Computed values

* La2Pd11Ga3Th4O10 in P4mm: Meep, on r2SCAN polarization extinction ratio (PER) of the wire grid at 193 nm 44.2 dB, WGP transmittance at 193 nm 28 %
* CdZnInOF5 in Pca21: r2SCAN+rVV10 electron effective mass for density of states calculations 0.37 m_e, hole density-of-states effective mass 8.41 m_e, smallest vertical gap to the next band up among states near the conduction band edge 0.70 eV, smallest principal value of the conduction-band effective mass tensor 0.35 m_e, largest principal value of the conduction-band effective mass tensor 0.39 m_e, energy separation between the CBM and the opposite-spin conduction band edge 0.00 eV
* Ba3LaLu2ScO9 in I4mm: r2SCAN meta-GGA cell volume per atom 16.4 A^3/atom
* ScNiAs in F-43m: HSE06 hybrid DFT computed Eg (direct) 1.63 eV
* TaNbN2 in P63mc: r2SCAN meta-GGA ρ 11.64 g/cm^3, cohesion energy 7.32 eV per atom, total density of states (TDOS) at EF 0.097 per eV per atom
* KGaAl2SnP4 in P63mc, (0001) surface: r2SCAN+rVV10 (remark: may be polar) specific surface energy 0.70 J/m2
* Be4VS5 in P3m1, temperature: 300, grain: 20: Boltzmann equation in r2SCAN+rVV10 average relative linewidth ⟨Γ/ω⟩ at room temperature from the r2SCAN phonon Boltzmann equation 0.59 %, off-diagonal share of the lattice thermal conductivity at room temperature from r2SCAN Boltzmann transport 0.73 %
* TaNb2Sn in Ama2: r2SCAN meta-GGA bulk modulus 178 GPa
* MgPdSn in F-43m: a learned potential relative energy of the lowest competing CSP structure (this crystal = 0, both MLIP-relaxed) -3 meV per atom
* Bi2Ti2O7 in Ima2: r2SCAN meta-GGA electronic dielectric permittivity εel (r2SCAN meta-GGA) 6.47
* Rb3LiCl4 in R-3c: HSE06 hybrid DFT computed Eg (direct) 6.15 eV
* CdZn3O4 in P-4m2: HSE06 hybrid DFT net magnetic moment μ 0.00 μB per atom
* Li2ThAs2 in P-3m1: r2SCAN meta-GGA net magnetic moment μ 0.00 μB per atom
* Na5Ca2LaN2 in P3m1, (0001) surface: r2SCAN+rVV10 specific surface energy 0.36 J/m2
* KPOF5 in P-1: BSE on r2SCAN oxygen K-edge XANES linear dichroic signal 16.99 Mb, BSE depth of the lowest-energy O K-edge XAS peak below the CBM 7.4 eV
* Ge4Mo3N9 in P-6m2: r2SCAN meta-GGA G 73 GPa, modulus of elasticity in tension 179 GPa